DFT results

At the DFT (r2SCAN) level, Ni3ZnC [Pm-3m, no. 221] shows an imaginary dielectric function ε_2 (interband only) at 0.5 eV of 66, an imaginary dielectric function ε_2 (interband only) at 0.75 eV of 50, an imaginary dielectric function ε_2 (interband only) at 1 eV of 36, an imaginary dielectric function ε_2 (interband only) at 1.25 eV of 15, an imaginary dielectric function ε_2 (interband only) at 1.5 eV of 11 and an imaginary dielectric function ε_2 (interband only) at 2 eV of 16.
According to DFT (r2SCAN), Er2Ti3Si4 [P41212] has an imaginary dielectric function ε_2 (interband only) at 0.5 eV of 68, an imaginary dielectric function ε_2 (interband only) at 0.75 eV of 42, an imaginary dielectric function ε_2 (interband only) at 1 eV of 25, an imaginary dielectric function ε_2 (interband only) at 1.25 eV of 18, an imaginary dielectric function ε_2 (interband only) at 1.5 eV of 19 and an imaginary dielectric function ε_2 (interband only) at 2 eV of 17.
At the DFT (r2SCAN) level, Mn2CoNi2PtAl2 [P-4m2, no. 115] shows an imaginary dielectric function ε_2 (interband only) at 0.5 eV of 34, an imaginary dielectric function ε_2 (interband only) at 0.75 eV of 16, an imaginary dielectric function ε_2 (interband only) at 1 eV of 11, an imaginary dielectric function ε_2 (interband only) at 1.25 eV of 9.6, an imaginary dielectric function ε_2 (interband only) at 1.5 eV of 9.3 and an imaginary dielectric function ε_2 (interband only) at 2 eV of 13.
According to DFT (r2SCAN), Sr2Ni3PdSn4 [P-4m2, no. 115] has an imaginary dielectric function ε_2 (interband only) at 3 eV of 7.6 and an imaginary dielectric function ε_2 (interband only) at 5 eV of 6.0.
According to DFT (r2SCAN), Ca2AgGa [Amm2, no. 38] has an imaginary dielectric function ε_2 (interband only) at 0.5 eV of 43, an imaginary dielectric function ε_2 (interband only) at 0.75 eV of 33, an imaginary dielectric function ε_2 (interband only) at 1 eV of 22, an imaginary dielectric function ε_2 (interband only) at 1.25 eV of 19, an imaginary dielectric function ε_2 (interband only) at 1.5 eV of 16 and an imaginary dielectric function ε_2 (interband only) at 2 eV of 9.8.
According to r²SCAN+rVV10, Au2BiSb3 [R-3, no. 148] has an imaginary dielectric function ε_2 (interband only) at 0.5 eV of 64, an imaginary dielectric function ε_2 (interband only) at 0.75 eV of 37, an imaginary dielectric function ε_2 (interband only) at 1 eV of 31, an imaginary dielectric function ε_2 (interband only) at 1.25 eV of 39, an imaginary dielectric function ε_2 (interband only) at 1.5 eV of 42 and an imaginary dielectric function ε_2 (interband only) at 2 eV of 33.
At the DFT (r2SCAN) level, Y2Rh3CuGa4 [P-4m2, no. 115] shows an imaginary dielectric function ε_2 (interband only) at 3 eV of 11 and an imaginary dielectric function ε_2 (interband only) at 5 eV of 6.8.
According to DFT (r2SCAN), Y2Pd9Sb [P4/mmm] has an imaginary dielectric function ε_2 (interband only) at 0.5 eV of 51, an imaginary dielectric function ε_2 (interband only) at 0.75 eV of 46, an imaginary dielectric function ε_2 (interband only) at 1 eV of 40, an imaginary dielectric function ε_2 (interband only) at 1.25 eV of 26, an imaginary dielectric function ε_2 (interband only) at 1.5 eV of 23 and an imaginary dielectric function ε_2 (interband only) at 2 eV of 21.
At the DFT (r2SCAN) level, Sc3Ru2Pd [P4/mmm, no. 123] shows an imaginary dielectric function ε_2 (interband only) at 0.5 eV of 76, an imaginary dielectric function ε_2 (interband only) at 0.75 eV of 34, an imaginary dielectric function ε_2 (interband only) at 1 eV of 27, an imaginary dielectric function ε_2 (interband only) at 1.25 eV of 23, an imaginary dielectric function ε_2 (interband only) at 1.5 eV of 19 and an imaginary dielectric function ε_2 (interband only) at 2 eV of 13.
According to DFT (r2SCAN), Mg2Pd3Cu [P4/mmm] has an imaginary dielectric function ε_2 (interband only) at 0.5 eV of 66, an imaginary dielectric function ε_2 (interband only) at 0.75 eV of 50, an imaginary dielectric function ε_2 (interband only) at 1 eV of 30, an imaginary dielectric function ε_2 (interband only) at 1.25 eV of 22, an imaginary dielectric function ε_2 (interband only) at 1.5 eV of 19 and an imaginary dielectric function ε_2 (interband only) at 2 eV of 13.
According to DFT (r2SCAN), BaRh2Ga2 [I4/mmm, no. 139] has an imaginary dielectric function ε_2 (interband only) at 3 eV of 8.6 and an imaginary dielectric function ε_2 (interband only) at 5 eV of 5.2.
According to DFT (r2SCAN), HfZn11Al [C2/m, no. 12] has an imaginary dielectric function ε_2 (interband only) at 0.5 eV of 54, an imaginary dielectric function ε_2 (interband only) at 0.75 eV of 31, an imaginary dielectric function ε_2 (interband only) at 1 eV of 29, an imaginary dielectric function ε_2 (interband only) at 1.25 eV of 36, an imaginary dielectric function ε_2 (interband only) at 1.5 eV of 37 and an imaginary dielectric function ε_2 (interband only) at 2 eV of 39.
According to DFT (r2SCAN), HfRhIrSn [F-43m] has an imaginary dielectric function ε_2 (interband only) at 3 eV of 18 and an imaginary dielectric function ε_2 (interband only) at 5 eV of 16.
At the DFT (r2SCAN) level, ZrPtIn2 [Cmcm, no. 63] shows an imaginary dielectric function ε_2 (interband only) at 0.5 eV of 36, an imaginary dielectric function ε_2 (interband only) at 0.75 eV of 37, an imaginary dielectric function ε_2 (interband only) at 1 eV of 45, an imaginary dielectric function ε_2 (interband only) at 1.25 eV of 40, an imaginary dielectric function ε_2 (interband only) at 1.5 eV of 28 and an imaginary dielectric function ε_2 (interband only) at 2 eV of 24.
According to DFT (r2SCAN), Ta2Ru5Si [Pbam, no. 55] has an imaginary dielectric function ε_2 (interband only) at 0.5 eV of 62, an imaginary dielectric function ε_2 (interband only) at 0.75 eV of 41, an imaginary dielectric function ε_2 (interband only) at 1 eV of 34, an imaginary dielectric function ε_2 (interband only) at 1.25 eV of 32, an imaginary dielectric function ε_2 (interband only) at 1.5 eV of 26 and an imaginary dielectric function ε_2 (interband only) at 2 eV of 21.
At the DFT (r2SCAN) level, ScAg6Al6 [Immm] shows an imaginary dielectric function ε_2 (interband only) at 3 eV of 16 and an imaginary dielectric function ε_2 (interband only) at 5 eV of 4.6.